Simulation summary

G0W0@r2SCAN predicts that FeK₂C₄O₄ in Fddd has a calculated least direct gap by G0W0 with spin-orbit coupling of 5.88 eV and a calculated excess of the least direct gap over the band gap by G0W0 with spin-orbit coupling of 0.06 eV.